DFT results

Crystal & Symmetry & Case & Method & Remark & Local magnetic moment on the Ru atom in charge state 0, within its PAW sphere [μ_B] & Local magnetic moment on the Ru atom in charge state -1, within its PAW sphere [μ_B] \\
\hline
1T-HfS2 & P-3m1 & interstitial Ru & r2SCAN+rVV10 & the spin is unsure; a lower state may be missing & 1.51 & 0.90 \\